A Ga atom (bonded to 4 O; 3.46 Å from the defect) at an O vacancy holding two H (charge +2; as one H on metal and a hydroxyl; the missing O was bonded to 1 In, 1 Ga and 1 Zn; nearest metals In at 2.0 Å, Ga at 2.0 Å, Zn at 2.5 Å, Zn at 2.9 Å and Ga at 2.9 Å) in a-InGaZnO<sub>4</sub> cooled at a rate of 3 × 10¹² K/s was studied in LAK on r2SCAN geometries (remark: such values missed their lab check; a learned potential made the glass), where its NQCC C_Q for Ga-71 equals -17.9 MHz.